DFT results

TASK run on an O vacancy with added NH near the interface of amorphous ZrO2 on amorphous Al2O3, 0.1 Å into the amorphous Al2O3 from interface 1 (remark: one site in one model; the same calculation in HSE06 missed its lab check) finished: +2/0 CTL referenced to the VBM of amorphous ZrO₂ = 0.82 eV